Formula	System	Method	Remark	Initial-state O 1s binding-energy shift (relative to its element's mean in the defect-free film) [eV]	Initial-state O 1s binding-energy shift (relative to the same atom without the defect) [eV]
a-InGaO (In:Ga = 2:1)	O atom (bonded to 3 In and 1 Ga; to 2 In and 1 Ga without the defect; 2.91 Å from the defect) at an O vacancy holding one H (charge +1; as H on metal; the missing O was bonded to 1 In and 2 Ga; nearest metals In at 1.6 Å, Ga at 1.9 Å, Ga at 3.2 Å, In at 3.2 Å and Ga at 3.3 Å)	r²SCAN	not checked against measurements; a learned potential made the glass; includes a lasting rearrangement of the glass; without the cell's charged background, about 0.2 eV higher per unit of positive charge; with the core hole its sign may differ	0.45	0.31
a-GaZnO (Ga:Zn = 1:5)	O atom (neighbours Zn at 1.84 Å (which has 4 O), Zn at 1.88 Å (4 O), Zn at 1.89 Å (4 O); 3.08 Å from the defect) at an O vacancy holding two H (charge 0; as two H on metals; the missing O was bonded to 4 Zn; nearest metals Zn at 2.0 Å, Zn at 2.1 Å, Zn at 2.4 Å, Zn at 2.8 Å and Zn at 2.9 Å)	r²SCAN	not checked against measurements; a learned potential made the glass; includes a lasting rearrangement of the glass; with the core hole its sign may differ	-0.86	-0.77